a-InGaZnO4 (low density, 4.75 g/cc), H atom (neighbours In at 1.85 Å (which has 4 O); nearest O at 2.55 and 2.62 Å) with the most spin in its sphere at interstitial H (charge 0; as H on metal; nearest metals In at 1.8 Å, Ga at 3.0 Å, Ga at 3.6 Å, Zn at 3.6 Å and Zn at 4.3 Å) by HSE06 on r²SCAN geometries (remark: a learned potential made the glass; the structure isn't a minimum in HSE06; this form is never the stable one in HSE06) => isotropic ¹H hyperfine coupling 965 MHz, principal ¹H hyperfine value (smallest in size) 963 MHz, principal ¹H hyperfine value (middle in size) 966 MHz, principal ¹H hyperfine value (largest in size) 967 MHz
MoS2 monolayer covered by a parallel-oriented WS2 monolayer in AbA CaC registry, stacking listed bottom to top, anions in uppercase, strained to a common in-plane lattice constant, symmetric dual-gate doping, electronic temperature 300 K, fixed atomic positions by rev-vdW-DF2 with spin-orbit coupling (remark: not checked against measurements) => electronic free energy relative to AbA BcB stacking with 3×10¹³ holes per cm² -0.85 meV per unit cell, electronic free energy relative to AbA BcB stacking with 1×10¹³ holes per cm² -1.01 meV per unit cell, electronic free energy relative to AbA BcB stacking with 0.3×10¹³ holes per cm² -1.07 meV per unit cell, electronic free energy relative to AbA BcB stacking with no carriers -1.09 meV per unit cell, electronic free energy relative to AbA BcB stacking with 0.3×10¹³ electrons per cm² -0.98 meV per unit cell, electronic free energy relative to AbA BcB stacking with 1×10¹³ electrons per cm² -0.79 meV per unit cell
[Ag(C6H4N3)(H2O)] in aqueous solution, linear, singlet, ligand bound by 1 ring N; ligand, in any protonation state: benzotriazole by B3LYP-D4/C-PCM with no outer waters => O-H bond length of the most positive H 0.972 Å, zero-point energy 312.9 kJ/mol, coordination number of Ag 2
(111)-oriented CoSi2 with a bare surface ending in the atomic planes Si, Co, Si, C atom (bonded to H, N and C; one of 2 alike) of intact adsorbed pyridine, coverage = 0.91/nm2 by r²SCAN ΔSCF on r²SCAN+rVV10 geometries (remark: not checked against measurements) => core-level C 1s binding-energy shift (relative to C bonded to H, N and C in gaseous pyridine, after adding the adsorbate-free surface's work function) -0.87 eV, initial-state part of the C 1s shift (relative to C bonded to H, N and C in gaseous pyridine, after adding the adsorbate-free surface's work function) 2.37 eV, final-state (screening) part of the C 1s shift (relative to C bonded to H, N and C in gaseous pyridine, after adding the adsorbate-free surface's work function) -3.24 eV
amorphous 2:2:1 indium-gallium-zinc oxide, In atom (bonded to 6 O; to 5 O without the defect; 2.77 Å from the defect) at interstitial H (charge +1; as a hydroxyl; nearest metals Zn at 2.5 Å, Zn at 2.7 Å, Ga at 2.8 Å, In at 2.8 Å and In at 2.9 Å) by HSE06 on r²SCAN geometries (remark: such values missed their lab check, which had only other elements; a learned potential made the glass) => quadrupole coupling C_Q of ¹¹⁵In 289 MHz
monoclinic HfO2 [P21/c, No. 14], defect pair of titanium on the hafnium site and a vacancy on the oxygen sublattice, charge 0, spin 1, on the O site with 3 Hf at a mean 2.08 Å, about C1 symmetry, nucleus: Hf with 6 O at 2.01 to 2.24 Å, 3.35 Å from the atom with the most spin by HSE (remark: hardly checked against measurements for such a metal; the isotropic part lacks core polarization) => principal ¹⁷⁷Hf hyperfine value (smallest in size) 20.2 MHz, principal ¹⁷⁷Hf hyperfine value (middle in size) 22.2 MHz, principal ¹⁷⁷Hf hyperfine value (largest in size) 33.5 MHz
Cu [Fm-3m], under a constant hydrostatic tension of 2 GPa, in shear on (111) along [11-2], other stresses relaxed, stress and strain counted from the hydrostatic state by r²SCAN => strain normal to the plane (at 13.1% shear strain) 0.3 %, strain normal to the plane (at 14% shear strain) 0.3 %, strain normal to the plane (at 15.8% shear strain) 0.3 %, strain normal to the plane (at 17.5% shear strain) 0.3 %
first transition state in the aqueous cleavage of the Si-As bond of SiH2(OH)-AsH2 (a cluster model of arsenic-doped silicon) by HF, 3 further explicit waters, etchant at 1 mol/L, associative path; at this point: Si-F forms and 2 H transfers by ωB97M-V/SMD//B3LYP-D4 => Si-As Wiberg bond order (bond to the leaving group) 0.91, intrinsic atomic orbital charge on the central Si 1.00 e, intrinsic atomic orbital charge on the leaving As -0.16 e, Si-F Wiberg bond order (forming bond) 0.32